First-principles data

Crystal & Space group & Case & Method & Remark & Formation enthalpy [eV per atom] \\
\hline
ZrSeS$_{4}$ & P2/m, #10 & - & r²SCAN+D3(BJ) & - & -0.8 \\
Hf5W4 & I4/mmm & - & PET-OMAD-S (machine-learned potential) & - & 0.1 \\
UNi2Ge2 & I4/mmm & - & HSE06 hybrid DFT & not the ground state & -0.7 \\
Ba2Pd6GaAs & R-3m & - & DFT (PBEsol) & - & -0.6 \\
CdBiP & C2 & - & HSE06 hybrid DFT & doubtful: it includes the strain energy of another functional's geometry & 0.0 \\
NaRhSe$_{2}$ & R$\bar{3}$m, #166 & - & DFT-LDA & doubtful: it includes the strain energy of another functional's geometry & -0.7 \\
Ag2HgPbS2Te2 & Aem2 & - & MS0 & - & -0.1 \\
BaPbMnZn$_{2}$As$_{2}$O$_{2}$ & I4mm, #107 & - & WC & doubtful: it includes the strain energy of another functional's geometry & -1.0 \\
Ru$_{2}$RhAl$_{4}$ & R$\bar{3}$m, #166 & - & r2SCAN meta-GGA & - & -0.7 \\
Co$_{3}$CuAl$_{4}$ & P2/m, #10 & - & DFT-LDA & doubtful: it includes the strain energy of another functional's geometry & -0.5 \\
TaNi$_{2}$Al$_{2}$Ge & I4/mmm, #139 & - & r2SCAN meta-GGA & - & -0.4 \\
WTeO$_{6}$ & P2/m, #10 & - & SCAN & doubtful: it includes the strain energy of another functional's geometry & -1.6 \\
CoNi & R-3m & - & MS1 & - & 0.0 \\
Fe$_{6}$Co$_{2}$MnNi & I4mm, #107 & I4mm order with 57% unlike pairs & PET-OMat-S (machine-learned potential) & - & 0.0 \\
scandium pyrogermanate (Sc$_{2}$Ge$_{2}$O$_{7}$) & C2/c, #15 & - & r2SCAN meta-GGA & - & -2.8 \\
HfSn2Te6 & - & sheet & r2SCAN meta-GGA & - & -0.4 \\